With PBEsol on HSE06 geometries, we obtain for a nearest-neighbor H_{i}–Fe_{i} pair in diamond cubic Si (charge 0, spin 3/2, about Cs symmetry, nucleus: H with 1 Si at 1.58 Å, part of the defect, 3.47 Å from the atom with the most spin) an isotropic component of the ¹H hyperfine tensor of 8.76 MHz, a T(¹H) (A∥ = A_iso + 2T) of 1.32 MHz and a Voronoi spin population of the atom of 0.024 electrons.
Calculations on a nearest-neighbor H_{i}–F_{i} pair in monoclinic HfO2 [P2_1/c] (charge -1, spin 1/2, about C1 symmetry, nucleus: H with 1 O at 0.97 Å and 1 Hf at 2.42 Å, part of the defect, 2.42 Å from the atom with the most spin) with HSE06 (remark: this charge is never the stable one) yield an isotropic component of the ¹H hyperfine tensor of 10.5 MHz, a T(¹H) (A∥ = A_iso + 2T) of 1.98 MHz, a Voronoi spin population of the atom of 0.013 electrons and a l = 0 projected spin population in the atom's PAW sphere of 0.002 electrons.
With DD-PBE0 on HSE06 geometries, we obtain for a nearest-neighbor H_{i}–V_{Ga} pair in zinc-blende GaAs (charge -1, spin 1/2, about Cs symmetry, nucleus: H with 1 As at 1.51 Å, part of the defect, 2.86 Å from the atom with the most spin) (remark: probably depends on the cell's size) an isotropic component of the ¹H hyperfine tensor of -0.38 MHz, a T(¹H) (A∥ = A_iso + 2T) of -1.14 MHz and a Voronoi spin population of the atom of 0.014 electrons.
Calculations on a nearest-neighbor H_{i}–P_{Si} pair in 4H-SiC [P6_3mc] (4H polytype, charge +1, spin 1/2, on the hexagonal site of Si, about C3v symmetry, nucleus: H with 1 C at 1.09 Å and 1 P at 1.75 Å, part of the defect, 1.75 Å from the atom with the most spin) with PBEsol on HSE06 geometries (remark: this charge is never the stable one) yield an isotropic component of the ¹H hyperfine tensor of -1.21 MHz, a T(¹H) (A∥ = A_iso + 2T) of 11.7 MHz and a Voronoi spin population of the atom of 0.038 electrons.
With DD-PBE0 on HSE06 geometries, we obtain for Ti on Si's site next to interstitial H in beta-Si3N4 [P63/m] (charge -2, spin 1/2, about Cs symmetry, nucleus: H with 2 Si at 1.75 Å and 1 Ti at 1.78 Å, part of the defect, 1.78 Å from the atom with the most spin) an isotropic component of the ¹H hyperfine tensor of -15.6 MHz, a T(¹H) (A∥ = A_iso + 2T) of 11.0 MHz and a Voronoi spin population of the atom of 0.013 electrons.
Calculations on interstitial H next to interstitial H in Si2N2O [Cmc21] (charge +1, spin 1/2, about C1 symmetry, nucleus: H with 1 N at 1.06 Å, part of the defect, 1.52 Å from the atom with the most spin) with r2SCAN on HSE06 geometries (remark: this charge is never the stable one) yield an isotropic component of the ¹H hyperfine tensor of -26.5 MHz, a T(¹H) (A∥ = A_iso + 2T) of 27.9 MHz and a Voronoi spin population of the atom of 0.051 electrons.
Calculations on a nearest-neighbor H_{i}–Mg_{Al} pair in α-Al2O3 [R-3c] (charge +1, spin 1/2, about C1 symmetry, nucleus: H with 1 O at 0.99 Å, part of the defect, 2.35 Å from the atom with the most spin) with HSE06 (remark: this charge is never the stable one) yield an isotropic component of the ¹H hyperfine tensor of 0.25 MHz, a T(¹H) (A∥ = A_iso + 2T) of 4.62 MHz and a Voronoi spin population of the atom of 0.000 electrons.
Calculations on a vacancy of Si next to interstitial H in zinc-blende SiGe [F-43m] (an ordered alloy, charge -2, spin 1/2, about Cs symmetry, nucleus: H with 1 Ge at 1.54 Å, part of the defect, 2.69 Å from the atom with the most spin) with PBEsol on HSE06 geometries yield an isotropic component of the ¹H hyperfine tensor of -0.78 MHz, a T(¹H) (A∥ = A_iso + 2T) of -1.23 MHz and a Voronoi spin population of the atom of 0.022 electrons.
Calculations on a nearest-neighbor H_{i}–O_{N} pair in 2H-AlN (charge +1, spin 1/2, about Cs symmetry, nucleus: H with 3 Al at 1.96 to 2.02 Å and 3 N at 2.08 to 2.14 Å, part of the defect and with the most spin) with r2SCAN on HSE06 geometries (remark: this charge is never the stable one) yield an isotropic component of the ¹H hyperfine tensor of 1113 MHz, a T(¹H) (A∥ = A_iso + 2T) of 2.77 MHz and a Voronoi spin population of the atom of 0.510 electrons.
Calculations on a nearest-neighbor H_{i}–P_{Si} pair in quartz (SiO2) [P3_221] (charge -1, spin 1/2, about C1 symmetry, nucleus: H with 1 P at 1.44 Å, part of the defect, 1.44 Å from the atom with the most spin) with HSE06 (remark: this charge is never the stable one) yield an isotropic component of the ¹H hyperfine tensor of 177 MHz, a T(¹H) (A∥ = A_iso + 2T) of 4.95 MHz, a Voronoi spin population of the atom of 0.132 electrons and a l = 0 projected spin population in the atom's PAW sphere of 0.045 electrons.